| compound | case | theory | remark | result |
|---|---|---|---|---|
| oxygen vacancy near the interface of a HfO2/SiO2 bilayer on (001)-oriented Si0.75Ge0.25 strained to the lattice parameter of Si | 2.2 Å into the amorphous SiO2 from interface 1, the upper (001) face of Si0.75Ge0.25 against SiO2, at a site bonded to 2 Si | HSE | one site in one model | net spin moment (charge state 0) 0.00 μB; shortest distance across the vacancy, Si-Si (charge state 0) 2.51 Å |
| H3PO4 + V(O)(OH)2(OV(O)(OH)2) → V(O)(OH)2(OP(O)(OH)2) + V(O)(OH)3 (aqueous phase) | undissociated molecules at 1 mol/L in pure water, no explicit solvent | ωB97M-V/SMD//B3LYP-D4 | checked against only a few measurements | Gibbs energy of reaction at 25 °C 4.7 kJ/mol; electronic energy of reaction 3.7 kJ/mol |
| clean W(110) surface | reaction [C2H6N]* + AlMe2(OiPr) → Me* + [C2H6N]AlMe(OiPr) (AlMe2(OiPr) = isopropoxodimethylaluminium) at a full inhibitor layer of bis(dimethylamino)dimethylsilane (bound by SiMe2(NMe2)2 → SiC4H12N* + C2H6N*; 1.3 per nm²), 1.48 nm² cell | r2SCAN+rVV10 | not checked against measurements; the top may be a constrained point on the way into the layer | transition-state energy (relative to the separated reactants) 0.61 eV |
| gaseous IrF2 | name: iridium difluoride | r2SCAN-D4//ωB97X-D3(BJ) | the doublet is spin-contaminated, so the true gap may differ much | electronic energy of the doublet relative to the quartet 0.11 eV |
| (110) face of molybdenum with one aluminum atom incorporated substitutionally in its first atomic layer | - | rev-vdW-DF2 | - | height of Al above the clean surface's top atoms 0.18 Å; displacement of Al from the lattice site 0.18 Å; distance from Al to the nearest Mo 2.80 Å; Bader charge of Al 0.51 e; largest displacement of a host atom 0.08 Å |
| H/Si(100)-(2×1) at one H per dimer atom | reaction PCl3 → PCl2* + Cl*, 1.18 nm² cell, gas at 10 Pa | transition-state theory on ωB97M-V//r2SCAN+rVV10 | r2SCAN+rVV10 missed its lab check on sticking probabilities; with estimated vibrations | log10 of the rate constant of the reaction from the adsorbed state in s⁻¹ (250 °C) -5.2 |
| Ge | substitutional Y (Y_Ge), charge -1, Y relaxed off the site | r2SCAN + T-matrix | not checked against measurements; rough, as an atom is too loosely held to be harmonic | resonant phonon-scattering frequency 1.0 THz |
| a free-standing (100) film of 8 cation layers cut from polar orthorhombic (Pca21) Hf0.5Zr0.5O2 | polar axis c, Hf and Zr in alternate planes, in-plane lattice relaxed, with areas as cut, bare, faces named by its polarization as cut | r2SCAN+rVV10 | not checked against measurements; the film left that phase as it relaxed, and what it became depends on the search | mean bond length in cation layer 7 (counted from the polarization's positive face) 2.119 Å; mean bond length in cation layer 8 (counted from the polarization's positive face) 2.068 Å |
| BaSnO3 (perovskite) | (111) film at +2% biaxial strain, space group R-3m | r2SCAN+rVV10 | not checked against measurements; functionals give different space groups | effective coordination number of Sn 6; largest displacement of Sn from its ideal site 0.00 Å; largest displacement of O from its ideal site 0.00 Å |
| AlN | Re at the Al position (Re_Al), in its lowest form at each charge | DD-r2SCAN | not checked against measurements | lowest principal value of the elastic dipole (positive if it expands the crystal) (charge +1, Fermi level at the valence band top) 4.6 eV; middle principal value of the elastic dipole (positive if it expands the crystal) (charge +1, Fermi level at the valence band top) 6.1 eV; highest principal value of the elastic dipole (positive if it expands the crystal) (charge +1, Fermi level at the valence band top) 6.5 eV |
| homogeneous gas reaction in which IrCl(CO)2 oxidatively adds H2O to afford IrH(OH)Cl(CO)2 | - | transition-state theory with Eckart tunneling on PBE0-D3(BJ)//ωB97X-D3(BJ) | the same calculation in ωB97M-V missed its lab check on rates; may be far slower at low pressure | log10 of the rate constant in cm³ molecule⁻¹ s⁻¹ (100 °C, high-pressure limit) -18.7; log10 of the rate constant in cm³ molecule⁻¹ s⁻¹ (200 °C, high-pressure limit) -17.8; log10 of the rate constant in cm³ molecule⁻¹ s⁻¹ (300 °C, high-pressure limit) -17.1; log10 of the rate constant in cm³ molecule⁻¹ s⁻¹ (400 °C, high-pressure limit) -16.5 |
| am-In2O3 | O atom (bonded to 3 In; 2.83 Å from the defect) at an O vacancy holding one H (charge -1; as H on metal; the missing O was bonded to 3 In; nearest metals In at 2.1 Å, In at 2.4 Å, In at 2.5 Å, In at 3.2 Å and In at 3.6 Å) | HSE06 on r2SCAN geometries | such values missed their lab check; a learned potential made the glass; it may ionize in a larger cell; metals trap two of the electrons, and in HSE06 such forms are almost never as stable as charge +1; includes a lasting rearrangement of the glass | quadrupole coupling C_Q of ¹⁷O 4.60 MHz |